formula & space group & theory & net moment [μB per atom] \\
\hline
ordered Cd$_{0.5}$Zn$_{0.5}$S & I$\bar{4}$2d & r2SCANh & 0.00 \\
SnTaSe$_{2}$ & P6$_{3}$/mmc & r2SCAN+rVV10 & 0.00 \\
Tl4SBr2 & P4mm & r2SCAN+rVV10 & 0.00 \\
GaTaO4 & P21212 & r2SCAN+rVV10 & 0.00 \\
Li$_{2}$CrS$_{2}$Cl & R$\bar{3}$m & r²SCAN & 0.50 \\
Pb3MnS4 & P4/nmm & r²SCAN & 0.00 \\
Th$_{2}$ScH$_{6}$ & Immm & r2SCAN+rVV10 & 0.00 \\
LiEuH$_{3}$ & Pm$\bar{3}$m & GGA-PBE & 1.40 \\
tetragonal Ba$_{2}$CaReO$_{6}$ & - & GGA-PBE & 0.00 \\
K7As3 & R3m & HSE06 & 0.00 \\
BH$_{3}$ (borane) & P6$_{3}$/m & r2SCAN+rVV10 & 0.00 \\
Th2OCl & P4/nmm & r2SCAN+rVV10 & 0.00 \\